First-principles data

- Ag1 Br2 K1(101̄0) slab (P3̄m1, trigonal), 7.3 Å thick film: PW91 conduction band minimum below the vacuum level 3.00 eV
- In1 Sb1, (100) film, thickness ≈ 14 Å, Bi substituted for the outermost Sb: WC electronic density of states near the Fermi level (within about 0.2 eV) 0.448 states/eV per atom
- Co1 Sc2(101) slab (I4/mcm, tetragonal), 8.4 Å thick film: SevenNet-l3i5 (machine-learned potential) surface energy γ 0.84 J m⁻²
- Al2SbBi (P4mm): r²SCAN+rVV10 electronic density of states near the Fermi level (within about 0.4 eV) 0.175 states/eV per atom
- WVS4 (P-6m2), Br substituting for S (next to 3 V), 6.25% Br: r2SCAN meta-GGA electronic density of states near the Fermi level (within about 0.4 eV) 0.185 states/eV per atom, spin polarization ratio near the Fermi energy -34.57 %, net spin magnetization integrated over the cell 2.498 μ_B, largest atomic spin magnetic moment 0.855 μ_B
- Cd3 Mg1 Te6 Zn2 (P31m, trigonal): SevenNet-l3i5 (machine-learned potential) polycrystalline shear wave velocity 1.608 km/s, elastic-constant Debye temperature TD 166.2 K
- hexagonal close-packed Pt(112̄0) slab, 9.7 Å thick film: GGA-PBEsol (remark: doubtful) electronic density of states near the Fermi level (within about 0.2 eV) 1.663 states/eV per atom
- body-centered cubic Nb, manganese substitutional, dopant: Mn, 12.5%: WC electronic density of states near the Fermi level (within about 0.4 eV) 1.103 states/eV per atom
- Pt1 Si2 Ti1(010) slab (Pmc2₁, orthorhombic), 9.4 Å thick film: GGA-PBE electronic density of states near the Fermi level (within about 0.2 eV) 0.572 states/eV per atom
- N1 Ti1 (I4/mmm, tetragonal), carbon dopant on a nitrogen site, doped at 1 in 16, biaxially strained by +0.75% in the (001) plane: r2SCAN meta-GGA electronic density of states near the Fermi level (within about 0.4 eV) 0.405 states/eV per atom
- La1 Nb2 O8 Y1 (C2, monoclinic), neutral native niobium interstitial, 24 atoms per supercell: GGA-PBEsol net spin magnetization integrated over the cell 1 μ_B, largest atomic spin magnetic moment 0.326 μ_B
- Sb3 Sc1 Se2 Te4 (Pm, monoclinic): rev-vdW-DF2 CBM effective mass 0.24 m₀
- Cu3Ni3Se5S (P3m1): SevenNet-l3i5 (machine-learned potential) bulk elastic modulus 74 GPa
- Cd4 Mg1 O5 (Cm, monoclinic): SevenNet-0 (machine-learned potential) elastic-constant Debye temperature TD 266.7 K
- Fe1 Se1 (P4/nmm, tetragonal), sheet, 1-layer: revPBE (remark: doubtful: it includes the strain energy of another functional's geometry) E_form -0.04 eV per atom
- C2 Ta1 Ti1 (P4/mmm, tetragonal): r2SCAN meta-GGA (remark: doubtful) electronic density of states near the Fermi level (within about 0.4 eV) 0.249 states/eV per atom